Computed values

Compound, Symmetry, Theory, Δn at 589 nm (for hν < direct Eg), n at 589 nm (for ħω < direct Eg)
Bi₆TiO₈(PO₄)₂, "C2, No. 5", "r²SCAN with independent particles and HSE06's gap, at 589 nm", 0.063, 2.18